Formula; Symmetry; Case; Functional; Result
ordered Hf₀.₇₅Ti₀.₂₅S₂; I-42m, #121; -; PET-OMAD-S (machine-learned potential); lowest optical phonon at the zone centre (negative if imaginary) -54.24 cm⁻¹
Ti₅CN₄; C2/m, #12; -; GFN1-xTB (tight binding); lowest optical phonon at the zone centre (negative if imaginary) 134.7 cm⁻¹
ordered W₀.₅Mo₀.₅Te₂; -; two-dimensional structure, -1% biaxial strain in its plane; Stillinger-Weber (force field); lowest optical phonon at the zone centre (negative if imaginary) 88.01 cm⁻¹
CaMg₂Sb₂; P-3m1, #164; +2.4% biaxial strain in the (10-10) plane, other dimensions held; DFT-PBEsol; "lowest optical phonon at the zone centre (negative if imaginary) 73.00 cm⁻¹; mean electronic relative permittivity 10.70; long-wavelength refractive index (mean over directions) 3.271"
WS2; -; sheet, +0.5% uniaxial strain along a shortest lattice vector; MACE-MPA-0 (machine-learned potential); lowest optical phonon at the zone centre (negative if imaginary) 261.2 cm⁻¹
CdHg₅S₆; C2, #5; -; PET-OMat-S (machine-learned potential); lowest optical phonon at the zone centre (negative if imaginary) 29.20 cm⁻¹
tetradymite-type Sb2SeTe2; R-3m; +0.8% biaxial strain in the (0001) plane; PBE+D3(BJ); lowest optical phonon at the zone centre (negative if imaginary) 49.23 cm⁻¹
AgAl; P-6m2; +2.4% uniaxial strain along [0001]; DFT-PBE; lowest optical phonon at the zone centre (negative if imaginary) 114.8 cm⁻¹